First-principles data

[HSE06 on r2SCAN+rVV10 geometries] AlN in the flat-layer P6_3/mmc-type hexagonal structure (planarity imposed), with Mg on 6.25% and Mo on 2.08% of cation sites, stress-free, one quasi-random Al44Mg3MoN48 cell (remark: not checked against measurements): valence band top measured from that of the wurtzite phase, using anion alignment = 0.94 eV, lowest unoccupied level relative to that of the wurtzite phase, aligned at the anions = 0.04 eV
[HSE06 on r2SCAN+rVV10 geometries] Al0.75Sc0.25N in the flat-layer P6_3/mmc-type hexagonal structure (planarity imposed), with Mg on 8.33% and Zr on 8.33% of cation sites, stress-free, one quasi-random Al28Sc12Zr4Mg4N48 cell (remark: not checked against measurements): valence band top measured from that of the wurtzite phase, using anion alignment = 0.79 eV, lowest unoccupied level relative to that of the wurtzite phase, aligned at the anions = -0.17 eV
[HSE06 on r2SCAN+rVV10 geometries] cubic rocksalt (B1) AlN with 4.17% antimony substitution on the cation sublattice, stress-free, one quasi-random Al46Sb2N48 cell (remark: not checked against measurements): valence band top measured from that of the wurtzite phase, using anion alignment = 1.44 eV, lowest unoccupied level relative to that of the wurtzite phase, aligned at the anions = 1.43 eV
[HSE06 on r2SCAN+rVV10 geometries] cerium-doped zinc blende ZnO, 2.08% of cation sites, with vacancy compensation on 2.08% of cation sites, stress-free, one quasi-random Zn46CeO48 cell (remark: not checked against measurements): valence band top measured from that of the wurtzite phase, using anion alignment = -0.06 eV, lowest unoccupied level relative to that of the wurtzite phase, aligned at the anions = -0.09 eV
[HSE06 on r2SCAN+rVV10 geometries] AlN in the NaCl (B1) structure containing 12.5% gallium and 12.5% yttrium on the metal sites, stress-free, one quasi-random Al36Ga6Y6N48 cell (remark: not checked against measurements): valence band top measured from that of the wurtzite phase, using anion alignment = 0.68 eV, lowest unoccupied level relative to that of the wurtzite phase, aligned at the anions = 0.13 eV
[HSE06 on r2SCAN+rVV10 geometries] sphalerite-structure GaN:(Zn,Ge) with 25 at.% Zn and 25 at.% Ge relative to all cations, stress-free, one quasi-random Ga24Zn12Ge12N48 cell (remark: not checked against measurements): valence band top measured from that of the wurtzite phase, using anion alignment = -0.09 eV, lowest unoccupied level relative to that of the wurtzite phase, aligned at the anions = -0.07 eV
[HSE06 on r2SCAN+rVV10 geometries] sphalerite-structure AlN:(In,Y) with 8.33 at.% In and 8.33 at.% Y relative to all cations, stress-free, one quasi-random Al40In4Y4N48 cell (remark: not checked against measurements): valence band top measured from that of the wurtzite phase, using anion alignment = -0.13 eV, lowest unoccupied level relative to that of the wurtzite phase, aligned at the anions = -0.28 eV
[HSE06 on r2SCAN+rVV10 geometries] zinc blende GaN with Mg on 37.5% of the cation sites and W on 12.5% of the cation sites, stress-free, one quasi-random Ga24Mg18W6N48 cell (remark: not checked against measurements): valence band top measured from that of the wurtzite phase, using anion alignment = -0.16 eV, lowest unoccupied level relative to that of the wurtzite phase, aligned at the anions = 0.58 eV
[HSE06 on r2SCAN+rVV10 geometries] zinc blende GaN with Sr on 8.33% of the cation sites and Hf on 8.33% of the cation sites, stress-free, one quasi-random Ga40Sr4Hf4N48 cell (remark: not checked against measurements): valence band top measured from that of the wurtzite phase, using anion alignment = 0.03 eV, lowest unoccupied level relative to that of the wurtzite phase, aligned at the anions = -0.11 eV
[HSE06 on r2SCAN+rVV10 geometries] yttrium-doped zinc blende ZnO, 4.17% of cation sites, with vacancy compensation on 2.08% of cation sites, stress-free, one quasi-random Zn45Y2O48 cell (remark: not checked against measurements): valence band top measured from that of the wurtzite phase, using anion alignment = -0.05 eV, lowest unoccupied level relative to that of the wurtzite phase, aligned at the anions = -0.09 eV
[HSE06 on r2SCAN+rVV10 geometries] zinc blende Al0.67Sc0.33N with Zn on 2.08% of the cation sites and Hf on 2.08% of the cation sites, stress-free, one quasi-random Al30Sc16HfZnN48 cell (remark: not checked against measurements): valence band top measured from that of the wurtzite phase, using anion alignment = 0.01 eV, lowest unoccupied level relative to that of the wurtzite phase, aligned at the anions = -0.84 eV
[HSE06 on r2SCAN+rVV10 geometries] rock salt Al0.67Sc0.33N with Zn on 8.33% of the cation sites and O on 8.33% of the anion sites, stress-free, one quasi-random Al28Sc16Zn4N44O4 cell (remark: not checked against measurements): valence band top measured from that of the wurtzite phase, using anion alignment = 0.77 eV, lowest unoccupied level relative to that of the wurtzite phase, aligned at the anions = -0.67 eV
[HSE06 on r2SCAN+rVV10 geometries] Y-substituted AlN in the zinc blende structure, with an Y cation site fraction of 25%, stress-free, one quasi-random Al36Y12N48 cell (remark: not checked against measurements): valence band top measured from that of the wurtzite phase, using anion alignment = -0.35 eV, lowest unoccupied level relative to that of the wurtzite phase, aligned at the anions = 0.07 eV